Computed values

the reaction IrF6* → IrF5* + F* on Si-terminated IrSi(011) (axes b < a < c) precovered with 7.6 CH3 per nm², 1.57 nm² cell by rev-vdW-DF2 (remark: the layer rearranges into a higher form than its reference, and a lower one may exist) → Ir-F bond length in the transition state (breaking bond) 2.64 Å, absolute value of the transition-state imaginary frequency, frozen slab 35 1/cm, q_ads(TS), net Bader charge -2.28 e, zero-point energy correction to the forward activation energy 0.00 eV